Relaxed structures from a DFT study of Ca on W's site in free-standing monolayer 2H-WSe2

They can include metastable forms and reference structures, such as a clean host or a free molecule. Learned potentials proposed many of the starting structures, and made any amorphous part.

A slab (CaSe72W35, charge +2), relaxed in r2SCAN+rVV10:
108
Lattice="19.7951 0 0 -9.8975 17.143 0 0 0 19" pbc="T T F"
Se 6.604 1.913 7.832
Se 9.898 1.915 7.824
Se 13.193 1.913 7.832
Se 0.001 2.164 7.808
Se 4.957 4.764 7.832
Se 8.251 4.765 7.835
Se 11.545 4.765 7.834
Se 14.839 4.764 7.832
Se -1.674 4.884 7.802
Se 1.675 4.884 7.802
Se -3.31 7.647 7.829
Se 3.311 7.647 7.83
Se 6.606 7.617 7.824
Se 9.898 7.618 7.835
Se 13.19 7.617 7.824
Se 0.001 7.664 7.831
Se -4.932 10.456 7.83
Se -1.641 10.483 7.822
Se 1.643 10.483 7.822
Se 4.933 10.456 7.83
Se 8.252 10.471 7.832
Se 11.544 10.471 7.832
Se -6.506 13.254 7.803
Se -3.261 13.314 7.832
Se 0.001 13.326 7.822
Se 3.262 13.314 7.832
Se 6.507 13.254 7.803
Se -8.024 16.063 7.808
Se 8.025 16.064 7.808
Se -4.832 16.154 7.803
Se -1.621 16.19 7.83
Se 1.622 16.19 7.83
Se 4.833 16.154 7.803
Se 3.262 1.885 7.875
Se 16.534 1.885 7.874
Se 9.898 13.379 7.875
Ca 0.001 0.002 9.496
W 6.638 0.002 9.5
W 9.898 0.017 9.5
W 13.159 0.002 9.5
W 4.951 2.859 9.5
W 8.255 2.856 9.5
W 11.542 2.856 9.5
W 14.846 2.859 9.5
W -1.654 3.05 9.499
W 1.656 3.049 9.499
W -3.318 5.749 9.5
W 3.319 5.749 9.5
W 6.6 5.723 9.5
W 9.898 5.716 9.5
W 13.197 5.723 9.5
W 0.001 5.767 9.499
W -1.655 8.599 9.5
W 1.656 8.599 9.5
W 4.962 8.566 9.5
W 8.243 8.57 9.5
W 11.553 8.57 9.5
W 14.834 8.566 9.5
W -6.578 11.397 9.5
W -3.279 11.412 9.5
W 0.001 11.431 9.5
W 3.281 11.412 9.5
W 6.58 11.397 9.5
W 9.898 11.43 9.5
W -8.084 14.188 9.5
W 8.086 14.188 9.501
W -4.904 14.263 9.5
W -1.624 14.28 9.5
W 1.625 14.28 9.5
W 4.906 14.262 9.5
W -6.43 17.053 9.5
W 6.432 17.054 9.499
Se 3.262 1.885 11.125
Se 16.534 1.885 11.125
Se 9.898 13.379 11.125
Se 6.604 1.913 11.168
Se 9.898 1.915 11.176
Se 13.193 1.914 11.169
Se 0.001 2.161 11.189
Se 4.957 4.764 11.168
Se 8.251 4.765 11.166
Se 11.545 4.765 11.166
Se 14.839 4.764 11.168
Se -1.673 4.883 11.197
Se 1.674 4.883 11.197
Se -3.31 7.646 11.17
Se 3.311 7.646 11.171
Se 6.606 7.617 11.176
Se 9.898 7.618 11.166
Se 13.191 7.617 11.176
Se 0.001 7.664 11.168
Se -4.932 10.455 11.171
Se -1.641 10.483 11.178
Se 1.642 10.482 11.178
Se 4.933 10.455 11.171
Se 8.252 10.471 11.169
Se 11.544 10.471 11.169
Se -6.506 13.255 11.197
Se -3.261 13.314 11.168
Se 0.001 13.326 11.179
Se 3.263 13.314 11.169
Se 6.508 13.254 11.198
Se -8.026 16.065 11.19
Se 8.027 16.065 11.19
Se -4.832 16.154 11.198
Se -1.621 16.19 11.171
Se 1.622 16.19 11.171
Se 4.834 16.154 11.197

A slab (CaSe72W35, net moment 2 μB), relaxed in r2SCAN+rVV10:
108
Lattice="19.7951 0 0 -9.8975 17.143 0 0 0 19" pbc="T T F"
Se 6.603 1.906 7.834
Se 9.898 1.907 7.83
Se 13.195 1.906 7.833
Se -0.001 2.146 7.807
Se 4.954 4.761 7.834
Se 8.25 4.76 7.834
Se 11.546 4.76 7.835
Se 14.842 4.759 7.833
Se -1.673 4.87 7.814
Se 1.674 4.866 7.816
Se -3.307 7.643 7.828
Se 3.307 7.642 7.827
Se 6.603 7.613 7.831
Se 9.898 7.614 7.834
Se 13.193 7.613 7.83
Se 0.001 7.658 7.828
Se -4.93 10.454 7.827
Se -1.642 10.477 7.825
Se 1.643 10.477 7.826
Se 4.93 10.453 7.827
Se 8.249 10.468 7.833
Se 11.546 10.467 7.834
Se -6.518 13.257 7.816
Se -3.264 13.31 7.829
Se 0 13.322 7.825
Se 3.263 13.309 7.828
Se 6.518 13.256 7.816
Se -8.034 16.064 7.8
Se 8.035 16.065 7.806
Se -4.845 16.155 7.816
Se -1.623 16.181 7.827
Se 1.622 16.181 7.828
Se 4.841 16.152 7.814
Se 3.275 1.885 7.871
Se 16.529 1.883 7.875
Se 9.9 13.36 7.871
W 9.897 0.001 9.499
W 4.951 2.855 9.5
W 8.252 2.855 9.499
W 11.546 2.853 9.499
W 14.846 2.854 9.499
W -1.646 3.018 9.5
W 1.656 3.01 9.5
W 6.601 5.713 9.499
W 9.898 5.711 9.499
W 13.197 5.713 9.499
W -3.32 5.754 9.499
W -0.001 5.772 9.499
W 3.32 5.755 9.5
W -1.652 8.59 9.499
W 1.654 8.59 9.499
W 4.952 8.567 9.499
W 8.248 8.566 9.499
W 11.549 8.564 9.499
W 14.842 8.567 9.499
W -6.57 11.387 9.499
W -3.283 11.412 9.499
W 0 11.426 9.499
W 3.283 11.412 9.499
W 6.571 11.386 9.499
W 9.898 11.423 9.499
W -8.114 14.2 9.5
W 8.116 14.199 9.5
W -4.897 14.253 9.499
W -1.629 14.275 9.499
W 1.63 14.275 9.499
W 4.896 14.253 9.499
Ca -9.89 17.135 9.501
W -6.46 17.065 9.5
W -3.252 17.135 9.499
W 3.252 17.136 9.499
W 6.458 17.055 9.5
Se 3.275 1.885 11.129
Se 16.528 1.883 11.124
Se 9.9 13.36 11.129
Se 6.604 1.906 11.165
Se 9.899 1.907 11.168
Se 13.194 1.906 11.165
Se -0.001 2.147 11.194
Se 4.955 4.761 11.165
Se 8.251 4.76 11.164
Se 11.546 4.76 11.163
Se 14.842 4.759 11.165
Se -1.674 4.871 11.185
Se 1.673 4.866 11.183
Se -3.307 7.643 11.17
Se 3.307 7.643 11.171
Se 6.603 7.613 11.167
Se 9.898 7.613 11.164
Se 13.193 7.613 11.167
Se 0.001 7.658 11.17
Se -4.93 10.454 11.171
Se -1.642 10.477 11.172
Se 1.642 10.478 11.172
Se 4.93 10.453 11.171
Se 8.249 10.467 11.165
Se 11.546 10.467 11.165
Se -6.517 13.257 11.183
Se -3.263 13.31 11.169
Se 0 13.322 11.172
Se 3.263 13.309 11.169
Se 6.517 13.256 11.183
Se -8.034 16.064 11.2
Se 8.035 16.065 11.194
Se -4.844 16.154 11.183
Se -1.623 16.181 11.171
Se 1.622 16.181 11.17
Se 4.84 16.152 11.185

A slab (CaSe72W35), relaxed in r2SCAN+rVV10:
108
Lattice="19.7951 0 0 -9.8975 17.143 0 0 0 19" pbc="T T F"
Se 6.59 1.903 7.836
Se 9.893 1.905 7.833
Se 13.182 1.905 7.832
Se 0 2.166 7.8
Se 4.944 4.753 7.836
Se 8.243 4.757 7.838
Se 11.539 4.76 7.835
Se 14.834 4.763 7.838
Se -1.675 4.861 7.827
Se 1.67 4.893 7.798
Se -3.31 7.644 7.826
Se 3.307 7.648 7.832
Se 6.598 7.612 7.834
Se 9.894 7.61 7.835
Se 13.189 7.612 7.832
Se -0.004 7.664 7.831
Se -4.931 10.451 7.827
Se -1.642 10.478 7.828
Se 1.646 10.483 7.828
Se 4.932 10.461 7.827
Se 8.243 10.461 7.832
Se 11.544 10.462 7.838
Se -6.522 13.258 7.826
Se -3.26 13.304 7.831
Se 0.006 13.323 7.828
Se 3.273 13.316 7.827
Se 6.541 13.27 7.832
Se -8.018 16.056 7.801
Se -4.823 16.14 7.798
Se 8.08 16.091 7.812
Se -1.618 16.18 7.833
Se 1.63 16.18 7.827
Se 4.868 16.17 7.833
Se 3.23 1.862 7.897
Se 16.5 1.908 7.852
Se 9.905 13.334 7.853
Ca 0.035 0.018 9.497
W 9.904 -0.001 9.501
W 4.935 2.848 9.5
W 8.242 2.849 9.501
W 11.539 2.857 9.501
W 14.834 2.851 9.5
W -1.699 2.986 9.499
W 1.611 3.067 9.499
W 6.59 5.71 9.501
W 9.892 5.709 9.501
W 13.187 5.715 9.501
W -3.323 5.762 9.5
W 0.009 5.778 9.5
W 3.312 5.752 9.501
W -1.658 8.591 9.501
W 1.651 8.596 9.501
W 4.952 8.574 9.501
W 8.246 8.562 9.501
W 11.545 8.56 9.501
W 14.841 8.566 9.501
W -6.568 11.382 9.5
W -3.284 11.408 9.501
W 0.002 11.428 9.501
W 3.287 11.421 9.501
W 6.574 11.384 9.5
W 9.887 11.418 9.5
W -8.155 14.175 9.499
W 8.167 14.231 9.499
W -4.888 14.258 9.5
W -1.626 14.272 9.501
W 1.639 14.277 9.501
W 4.902 14.256 9.5
W -6.433 17.003 9.499
W -3.258 17.132 9.501
W 3.25 17.141 9.5
W 6.513 17.101 9.499
Se 3.23 1.862 11.101
Se 16.501 1.907 11.147
Se 9.904 13.335 11.145
Se 6.589 1.903 11.165
Se 9.893 1.905 11.168
Se 13.183 1.905 11.169
Se 0 2.164 11.196
Se 4.944 4.752 11.165
Se 8.242 4.757 11.164
Se 11.54 4.76 11.167
Se 14.835 4.763 11.163
Se -1.675 4.859 11.173
Se 1.67 4.891 11.202
Se -3.31 7.643 11.175
Se 3.307 7.648 11.169
Se 6.598 7.612 11.168
Se 9.894 7.61 11.167
Se 13.189 7.612 11.17
Se -0.004 7.663 11.171
Se -4.931 10.451 11.175
Se -1.642 10.478 11.174
Se 1.646 10.483 11.174
Se 4.932 10.462 11.174
Se 8.243 10.461 11.169
Se 11.543 10.463 11.163
Se -6.523 13.259 11.174
Se -3.261 13.304 11.171
Se 0.006 13.324 11.174
Se 3.274 13.317 11.175
Se 6.542 13.271 11.168
Se -8.02 16.057 11.196
Se -4.825 16.14 11.202
Se 8.081 16.092 11.184
Se -1.619 16.18 11.169
Se 1.631 16.18 11.175
Se 4.869 16.171 11.167

A slab (CaSe72W35, net moment 4 μB), relaxed in r2SCAN+rVV10:
108
Lattice="19.7951 0 0 -9.8975 17.143 0 0 0 19" pbc="T T F"
Se 6.601 1.908 7.834
Se 9.898 1.908 7.833
Se 13.195 1.908 7.834
Se 0 2.125 7.766
Se 4.947 4.762 7.829
Se 8.246 4.766 7.833
Se 11.55 4.765 7.832
Se 14.847 4.762 7.83
Se -1.669 4.854 7.821
Se 1.669 4.854 7.821
Se -3.302 7.646 7.825
Se 3.301 7.647 7.825
Se 6.602 7.62 7.834
Se 9.897 7.618 7.834
Se 13.193 7.62 7.833
Se 0 7.658 7.825
Se -4.933 10.462 7.828
Se -1.645 10.484 7.826
Se 1.645 10.484 7.826
Se 4.932 10.463 7.829
Se 8.246 10.48 7.832
Se 11.549 10.48 7.833
Se -6.529 13.278 7.81
Se -3.267 13.319 7.827
Se 0 13.328 7.827
Se 3.267 13.32 7.828
Se 6.529 13.278 7.811
Se -8.057 16.082 7.778
Se 8.056 16.084 7.779
Se -4.864 16.159 7.818
Se -1.628 16.188 7.825
Se 1.629 16.187 7.825
Se 4.863 16.16 7.821
Se 3.269 1.891 7.873
Se 16.526 1.891 7.873
Se 9.897 13.367 7.873
Ca 0 0.001 9.5
W 4.95 2.861 9.498
W 8.251 2.863 9.498
W 11.545 2.862 9.498
W 14.845 2.86 9.499
W -1.637 2.992 9.5
W 1.636 2.993 9.5
W 6.591 5.713 9.498
W 9.899 5.712 9.498
W 13.202 5.715 9.498
W -3.321 5.762 9.499
W 0.001 5.776 9.499
W 3.321 5.762 9.498
W -4.946 8.571 9.498
W -1.649 8.594 9.498
W 1.648 8.593 9.498
W 4.946 8.571 9.498
W 8.25 8.577 9.498
W 11.545 8.575 9.498
W -6.57 11.407 9.499
W -3.287 11.423 9.498
W 0 11.429 9.497
W 3.286 11.424 9.499
W 6.57 11.405 9.499
W 9.897 11.425 9.499
W -8.121 14.214 9.5
W 8.121 14.215 9.502
W -4.904 14.255 9.499
W -1.631 14.285 9.498
W 1.631 14.285 9.498
W 4.904 14.253 9.5
W -6.478 17.078 9.5
W -3.258 17.135 9.498
W 0.001 17.14 9.498
W 3.255 17.136 9.5
W 6.48 17.078 9.501
Se 3.27 1.892 11.127
Se 16.525 1.891 11.127
Se 9.897 13.365 11.128
Se 6.602 1.908 11.163
Se 9.898 1.908 11.163
Se 13.194 1.909 11.164
Se 0 2.126 11.234
Se 4.948 4.762 11.167
Se 8.246 4.766 11.163
Se 11.55 4.765 11.163
Se 14.846 4.763 11.167
Se -1.669 4.855 11.177
Se 1.669 4.855 11.177
Se -3.301 7.647 11.171
Se 3.301 7.647 11.171
Se 6.602 7.619 11.162
Se 9.897 7.618 11.162
Se 13.193 7.62 11.162
Se -0.001 7.659 11.172
Se -4.932 10.462 11.168
Se -1.645 10.485 11.169
Se 1.644 10.484 11.17
Se 4.932 10.462 11.168
Se 8.246 10.479 11.165
Se 11.55 10.478 11.164
Se -6.528 13.277 11.189
Se -3.266 13.319 11.169
Se -0.001 13.328 11.169
Se 3.265 13.319 11.17
Se 6.528 13.276 11.19
Se -8.055 16.082 11.222
Se 8.058 16.083 11.224
Se -4.862 16.159 11.181
Se -1.628 16.187 11.171
Se 1.627 16.186 11.173
Se 4.862 16.16 11.18

A slab (CaSe72W35, charge +1, net moment 1 μB), relaxed in r2SCAN+rVV10:
108
Lattice="19.7951 0 0 -9.8975 17.143 0 0 0 19" pbc="T T F"
Se 6.601 1.905 7.833
Se 9.897 1.906 7.828
Se 13.194 1.905 7.832
Se 0.001 2.166 7.81
Se 4.954 4.756 7.834
Se 8.249 4.759 7.836
Se 11.546 4.759 7.836
Se 14.84 4.756 7.834
Se -1.673 4.883 7.804
Se 1.674 4.884 7.803
Se -3.311 7.644 7.829
Se 3.311 7.645 7.83
Se 6.605 7.612 7.828
Se 9.898 7.611 7.834
Se 13.19 7.612 7.828
Se 0 7.663 7.831
Se -4.932 10.454 7.826
Se -1.644 10.48 7.824
Se 1.644 10.48 7.825
Se 4.932 10.454 7.827
Se 8.248 10.462 7.833
Se 11.547 10.462 7.834
Se -6.525 13.26 7.821
Se -3.265 13.309 7.83
Se 0 13.322 7.825
Se 3.266 13.309 7.83
Se 6.526 13.26 7.822
Se -8.037 16.07 7.806
Se 8.04 16.071 7.807
Se -4.837 16.151 7.808
Se -1.623 16.182 7.83
Se 1.624 16.181 7.83
Se 4.839 16.151 7.81
Se 3.254 1.881 7.881
Se 16.539 1.884 7.879
Se 9.899 13.341 7.86
W 9.898 0.005 9.5
W 4.948 2.851 9.5
W 8.251 2.851 9.5
W 11.544 2.852 9.5
W 14.846 2.85 9.5
W -1.652 3.05 9.5
W 1.65 3.052 9.5
W -3.318 5.75 9.499
W 3.318 5.75 9.5
W 6.597 5.714 9.5
W 9.898 5.71 9.5
W 13.197 5.715 9.5
W 0.001 5.768 9.5
W -1.656 8.594 9.499
W 1.656 8.595 9.5
W 4.959 8.567 9.5
W 8.247 8.561 9.5
W 11.548 8.561 9.5
W 14.836 8.567 9.5
W -6.572 11.385 9.5
W -3.285 11.41 9.5
W 0 11.426 9.5
W 3.285 11.411 9.5
W 6.573 11.385 9.501
W 9.897 11.415 9.501
W -8.14 14.191 9.501
W 8.142 14.194 9.502
W -4.898 14.259 9.501
W -1.629 14.273 9.5
W 1.63 14.273 9.5
W 4.898 14.258 9.501
W -6.45 17.039 9.501
W 6.453 17.042 9.501
Ca -9.895 17.138 9.503
W -3.259 17.138 9.5
W 3.258 17.139 9.501
Se 3.254 1.882 11.12
Se 16.539 1.884 11.122
Se 9.899 13.34 11.142
Se 6.601 1.906 11.168
Se 9.898 1.906 11.172
Se 13.194 1.905 11.168
Se 0.001 2.167 11.191
Se 4.954 4.757 11.166
Se 8.249 4.759 11.164
Se 11.546 4.759 11.164
Se 14.841 4.757 11.165
Se -1.673 4.884 11.196
Se 1.674 4.885 11.197
Se -3.311 7.645 11.17
Se 3.311 7.645 11.17
Se 6.605 7.612 11.172
Se 9.898 7.611 11.167
Se 13.191 7.612 11.172
Se 0 7.663 11.168
Se -4.932 10.454 11.174
Se -1.644 10.479 11.175
Se 1.644 10.48 11.175
Se 4.932 10.454 11.174
Se 8.247 10.462 11.168
Se 11.547 10.462 11.167
Se -6.524 13.26 11.18
Se -3.265 13.308 11.171
Se 0 13.321 11.175
Se 3.265 13.309 11.172
Se 6.526 13.26 11.18
Se -8.036 16.069 11.197
Se 8.039 16.071 11.197
Se -4.837 16.15 11.194
Se -1.623 16.182 11.17
Se 1.624 16.181 11.17
Se 4.839 16.152 11.192

A slab (CaSe72W35, charge +1, net moment 1 μB), relaxed in HSE06:
108
Lattice="19.7233 0 0 -9.8616 17.0809 0 0 0 19" pbc="T T F"
Se 6.578 1.901 7.835
Se 9.862 1.903 7.832
Se 13.145 1.901 7.835
Se 0 2.173 7.815
Se 4.937 4.743 7.838
Se 8.22 4.745 7.839
Se 11.504 4.745 7.839
Se 14.787 4.744 7.837
Se -1.667 4.877 7.803
Se 1.667 4.877 7.803
Se -3.3 7.622 7.833
Se 0 7.642 7.834
Se 3.3 7.622 7.833
Se 6.58 7.588 7.832
Se 9.862 7.586 7.836
Se 13.143 7.588 7.832
Se -4.914 10.42 7.829
Se -1.637 10.446 7.828
Se 1.638 10.445 7.828
Se 4.915 10.42 7.829
Se 8.217 10.425 7.836
Se 11.507 10.425 7.836
Se -6.5 13.215 7.822
Se 6.501 13.215 7.822
Se -3.252 13.263 7.832
Se 0 13.277 7.828
Se 3.253 13.263 7.832
Se -7.997 16.009 7.805
Se 7.998 16.01 7.805
Se -4.815 16.093 7.808
Se -1.616 16.126 7.833
Se 1.617 16.126 7.833
Se 4.815 16.093 7.808
Se 3.241 1.877 7.889
Se 16.482 1.878 7.888
Se 9.862 13.29 7.863
W 9.862 0.008 9.5
W 13.108 -0.002 9.5
W 4.936 2.846 9.5
W 8.221 2.844 9.5
W 11.503 2.844 9.5
W 14.788 2.846 9.5
W -1.645 3.06 9.5
W 1.645 3.06 9.5
W -3.304 5.733 9.5
W 3.304 5.733 9.5
W 6.574 5.697 9.5
W 9.862 5.693 9.5
W 13.15 5.697 9.5
W 0 5.755 9.5
W 4.941 8.541 9.5
W 8.218 8.532 9.5
W 11.506 8.532 9.5
W 14.783 8.54 9.5
W -1.65 8.567 9.5
W 1.651 8.567 9.5
W -6.547 11.347 9.5
W 6.547 11.347 9.5
W -3.273 11.372 9.5
W 0 11.388 9.5
W 3.274 11.373 9.5
W 9.862 11.373 9.5
W -8.11 14.135 9.5
W 8.11 14.136 9.5
W -4.877 14.21 9.5
W -1.623 14.225 9.5
W 1.624 14.225 9.5
W 4.878 14.211 9.5
W -6.418 16.971 9.5
W 6.418 16.971 9.5
W -3.246 17.079 9.5
Ca 9.862 17.071 9.5
Se 3.241 1.877 11.111
Se 16.482 1.878 11.111
Se 9.862 13.29 11.137
Se 6.578 1.901 11.165
Se 9.862 1.903 11.168
Se 13.145 1.901 11.165
Se 0 2.173 11.185
Se 4.937 4.743 11.162
Se 8.22 4.745 11.161
Se 11.504 4.745 11.161
Se 14.787 4.743 11.162
Se -1.667 4.877 11.197
Se 1.667 4.877 11.197
Se -3.3 7.622 11.167
Se 0 7.642 11.166
Se 3.3 7.622 11.167
Se 6.58 7.588 11.168
Se 9.862 7.586 11.164
Se 13.143 7.588 11.168
Se -4.914 10.42 11.171
Se -1.637 10.446 11.172
Se 1.638 10.446 11.172
Se 4.915 10.42 11.171
Se 8.217 10.425 11.163
Se 11.507 10.425 11.163
Se -6.5 13.215 11.177
Se 6.501 13.215 11.177
Se -3.252 13.263 11.167
Se 0 13.277 11.172
Se 3.253 13.263 11.167
Se -7.997 16.009 11.195
Se 7.998 16.01 11.195
Se -4.815 16.093 11.192
Se -1.616 16.126 11.166
Se 1.617 16.126 11.166
Se 4.815 16.093 11.192

A slab (CaSe72W35, net moment 2 μB), relaxed in HSE06:
108
Lattice="19.7233 0 0 -9.8616 17.0809 0 0 0 19" pbc="T T F"
Se 6.582 1.902 7.839
Se 9.863 1.903 7.835
Se 13.148 1.901 7.838
Se -0.004 2.15 7.811
Se 4.937 4.749 7.838
Se 8.221 4.746 7.838
Se 11.505 4.745 7.84
Se 14.789 4.744 7.838
Se -1.667 4.866 7.814
Se 1.667 4.851 7.819
Se -3.296 7.62 7.833
Se 0.002 7.636 7.833
Se 3.295 7.618 7.831
Se 6.579 7.589 7.837
Se 9.862 7.588 7.839
Se 13.145 7.588 7.835
Se -4.913 10.42 7.831
Se -1.637 10.444 7.83
Se 1.636 10.443 7.831
Se 4.912 10.418 7.831
Se 8.217 10.431 7.838
Se 11.505 10.43 7.839
Se -6.496 13.214 7.821
Se 6.493 13.211 7.82
Se -3.253 13.265 7.833
Se -0.002 13.277 7.831
Se 3.249 13.261 7.833
Se -7.998 16.004 7.789
Se 7.997 16.009 7.811
Se -4.83 16.099 7.821
Se -1.619 16.125 7.831
Se 1.614 16.125 7.833
Se 4.814 16.091 7.813
Se 3.271 1.882 7.874
Se 16.477 1.874 7.889
Se 9.867 13.307 7.873
W 9.859 0.004 9.5
W 8.224 2.848 9.5
W 11.505 2.845 9.5
W 14.791 2.847 9.5
W 4.937 2.851 9.5
W -1.627 3.031 9.5
W 1.66 3.004 9.5
W -3.307 5.736 9.5
W 3.307 5.739 9.5
W 6.578 5.695 9.5
W 9.862 5.693 9.5
W 13.15 5.695 9.5
W -0.003 5.758 9.5
W 4.933 8.539 9.5
W 8.218 8.537 9.5
W 11.507 8.534 9.5
W 14.787 8.541 9.5
W -1.646 8.563 9.5
W 1.648 8.561 9.5
W -6.546 11.349 9.5
W 6.545 11.347 9.5
W -3.272 11.374 9.5
W -0.001 11.388 9.5
W 3.271 11.372 9.5
W 9.861 11.379 9.5
W -8.089 14.148 9.5
W 8.09 14.141 9.5
W -4.88 14.205 9.5
W -1.625 14.227 9.5
W 1.623 14.225 9.5
W 4.874 14.204 9.5
W -6.435 17.012 9.5
W 6.423 16.975 9.5
Ca -9.836 17.065 9.5
W -3.24 17.075 9.5
W 3.24 17.076 9.5
Se 3.27 1.882 11.127
Se 16.477 1.874 11.112
Se 9.867 13.308 11.127
Se 6.581 1.902 11.162
Se 9.863 1.903 11.165
Se 13.148 1.901 11.163
Se -0.004 2.15 11.189
Se 4.937 4.749 11.163
Se 8.221 4.746 11.162
Se 11.505 4.745 11.161
Se 14.789 4.744 11.163
Se -1.667 4.866 11.187
Se 1.667 4.851 11.181
Se -3.296 7.62 11.167
Se 0.002 7.636 11.168
Se 3.295 7.618 11.169
Se 6.579 7.589 11.164
Se 9.862 7.588 11.162
Se 13.145 7.588 11.165
Se -4.913 10.42 11.169
Se -1.637 10.443 11.17
Se 1.636 10.442 11.17
Se 4.912 10.418 11.17
Se 8.217 10.431 11.163
Se 11.505 10.43 11.162
Se -6.496 13.214 11.179
Se 6.494 13.212 11.181
Se -3.253 13.265 11.167
Se -0.002 13.277 11.17
Se 3.25 13.261 11.168
Se -7.997 16.004 11.211
Se 7.998 16.009 11.189
Se -4.83 16.099 11.18
Se -1.619 16.125 11.169
Se 1.614 16.125 11.167
Se 4.814 16.092 11.187

A slab (CaSe72W35), relaxed in HSE06:
108
Lattice="19.7233 0 0 -9.8616 17.0809 0 0 0 19" pbc="T T F"
Se 6.565 1.898 7.837
Se 9.857 1.902 7.829
Se 13.135 1.902 7.827
Se 0.003 2.17 7.81
Se 4.926 4.736 7.836
Se 8.213 4.741 7.834
Se 11.498 4.746 7.83
Se 14.783 4.747 7.836
Se -1.667 4.844 7.828
Se 1.665 4.877 7.801
Se -3.297 7.617 7.821
Se -0.004 7.637 7.825
Se 3.296 7.621 7.828
Se 6.575 7.585 7.829
Se 9.859 7.584 7.829
Se 13.142 7.587 7.827
Se -4.914 10.417 7.821
Se -1.636 10.442 7.82
Se 1.641 10.446 7.818
Se 4.916 10.425 7.819
Se 8.214 10.424 7.827
Se 11.503 10.428 7.835
Se -6.5 13.216 7.827
Se 6.52 13.224 7.827
Se -3.25 13.259 7.825
Se 0.006 13.279 7.818
Se 3.263 13.271 7.817
Se -7.981 15.999 7.81
Se 8.046 16.032 7.818
Se -4.806 16.084 7.8
Se -1.613 16.125 7.827
Se 1.625 16.125 7.819
Se 4.851 16.116 7.828
Se 3.218 1.857 7.909
Se 16.443 1.904 7.855
Se 9.871 13.287 7.855
Ca 0.037 0.021 9.506
W 9.869 0.001 9.491
W 13.099 0.001 9.491
W 4.923 2.842 9.501
W 8.213 2.841 9.495
W 11.498 2.85 9.492
W 14.778 2.843 9.495
W -1.695 2.982 9.501
W 1.607 3.066 9.505
W -3.308 5.744 9.494
W 3.302 5.735 9.497
W 6.567 5.691 9.494
W 9.857 5.691 9.492
W 13.14 5.697 9.492
W 0.01 5.762 9.497
W 4.935 8.546 9.491
W 8.217 8.532 9.491
W 11.504 8.53 9.492
W 14.788 8.538 9.491
W -1.651 8.563 9.49
W 1.645 8.568 9.49
W -6.541 11.344 9.494
W 6.55 11.343 9.49
W -3.272 11.369 9.49
W 0.003 11.389 9.487
W 3.276 11.382 9.487
W 9.851 11.376 9.494
W -8.127 14.121 9.5
W -4.867 14.208 9.496
W -1.619 14.222 9.49
W 1.633 14.227 9.487
W 4.884 14.207 9.49
W 8.137 14.179 9.496
W -6.402 16.94 9.505
W 6.486 17.038 9.496
W -3.244 17.072 9.497
Se 3.222 1.859 11.1
Se 16.437 1.903 11.141
Se 9.868 13.282 11.14
Se 6.571 1.898 11.159
Se 9.859 1.9 11.155
Se 13.132 1.899 11.157
Se 0.001 2.174 11.2
Se 4.929 4.741 11.159
Se 8.215 4.743 11.153
Se 11.498 4.746 11.154
Se 14.78 4.749 11.152
Se -1.669 4.85 11.167
Se 1.665 4.886 11.199
Se -3.297 7.621 11.162
Se -0.004 7.644 11.159
Se 3.296 7.627 11.157
Se 6.575 7.588 11.155
Se 9.859 7.585 11.154
Se 13.142 7.588 11.156
Se -4.911 10.415 11.162
Se -1.634 10.444 11.157
Se 1.641 10.45 11.157
Se 4.913 10.427 11.159
Se 8.211 10.423 11.157
Se 11.503 10.425 11.151
Se -6.496 13.21 11.167
Se 6.515 13.22 11.156
Se -3.244 13.255 11.159
Se 0.008 13.277 11.157
Se 3.261 13.27 11.157
Se -7.979 15.995 11.199
Se 8.039 16.028 11.179
Se -4.798 16.08 11.198
Se -1.608 16.121 11.157
Se 1.624 16.122 11.159
Se 4.845 16.112 11.157
